Computed values

compound	symmetry	system	method	result
monoclinic LiBi3O8 (lithium bismuth oxide)	P21/c, monoclinic	-	r2SCAN	D_calc 8.04 g cm⁻³; energy relative to the most stable decomposition products 79 meV/atom; cohesion energy 3.63 eV/atom
monoclinic Bi4MgO9 (bismuth magnesium oxide)	P2/c, monoclinic	-	HSE06	theoretical smallest direct band-gap energy Eg,dir 2.56 eV
AgCdIn2V3O12	C2/c	-	r2SCAN	D_calc 4.85 g cm⁻³; energy relative to the most stable decomposition products -2 meV/atom; cohesion energy 5.08 eV/atom
orthorhombic Na3VSe4 (sodium vanadium selenide)	Pna21, orthorhombic	-	r2SCAN+rVV10	formation energy from the elements -1.1 eV/atom
orthorhombic KBa2La2(BO3)3Te	C2221, orthorhombic	-	r2SCAN+rVV10	formation energy from the elements -3.0 eV/atom
monoclinic AgCu2VO4 (silver copper vanadium oxide)	C2/c, monoclinic	(11-1) surface plane	r2SCAN	ionisation energy 5.2 eV
Bi4Mo2O11(O2)	P1	-	r2SCAN+rVV10	magnetic moment per atom 0.0 μB/atom
tetragonal PbBi2O4 (lead bismuth oxide)	I4/mmm, tetragonal	-	optB86b-vdW	volume 18 A^3/atom
orthorhombic Hf2ON2	Pnma, orthorhombic	(110) surface plane	r2SCAN	ionisation energy 5.8 eV
triclinic Li3MgNbO5 (lithium magnesium niobium oxide)	P-1, triclinic	-	r2SCAN	compression modulus 115 GPa
M-type LuTaO4	C2/c, monoclinic	-	G0W0 with spin-orbit coupling	theoretical VBM–CBM gap 6.3 eV
tetragonal Th3Si2 (thorium silicide)	P4/mbm, tetragonal	-	r2SCAN	theoretical VBM–CBM gap 0.0 eV